DFT results

r2SCAN with half a core hole predicts that an O atom (neighbours In at 2.05 Å (which has 5 O), In at 2.10 Å (5 O), In at 2.11 Å (6 O)) in a-InGaZnO (In:Ga:Zn = 10:1:1) (melt-quench model no. 5, without defects, 1 eV smearing, energy calibration from the experimental ZnO peak position) (remark: such values missed their lab check; a learned potential made the glass) has a rising-edge energy at 0.25 Mb in the O K-edge absorption spectrum of 531.16 eV, an O K-edge XAS centroid (528–548 eV) of 538.16 eV, an oxygen K-edge absorption peak energy (1st of 3 peaks) of 535.0 eV, an energy of the 2nd of 3 maxima in the oxygen K-edge X-ray absorption spectrum of 537.5 eV and an O K-edge absorption peak energy (3rd of 3 peaks) of 540.2 eV.